| compound | space group | method | result |
|---|---|---|---|
| NaCaHCl<sub>2</sub> | P4/nmm | DFT-r2SCAN | hull distance 20 meV atom⁻¹; cohesion energy 3.49 eV/atom; mass density 2.35 g cm⁻³ |
| Sr<sub>3</sub>PbBr<sub>8</sub> | C222 | r2SCAN+rVV10 | electron effective mass m* 1.30 m₀ |
| Zn<sub>5</sub>Al | Amm2 | DFT-r2SCAN | cell volume per atom 14.9 A^3/atom |
| TlAgRe2O8 | C2/m | DFT-HSE06 | computed band-gap energy 4.25 eV |